{"compound": "AgSc4AlSe8", "space_group": "P-42m, #111", "system": "uniaxial strain ∥ [100]: +2.4%, transverse dimensions constant", "method": "DFT (PBEsol)", "remark": "doubtful", "harmonic average of the effective mass of holes over crystal directions [m_0]": 1.206}
{"compound": "ZnSe (zinc monoselenide)", "space_group": "P4_2/mnm, #136", "system": "+1.5% (100) biaxial strain, out-of-plane dimension fixed", "method": "DFT-LDA", "harmonic average of the effective mass of holes over crystal directions [m_0]": 0.344, "lab value": "unstrained ZnSe (zincblende, F-43m): hole mass 0.6 m_e (300 K)"}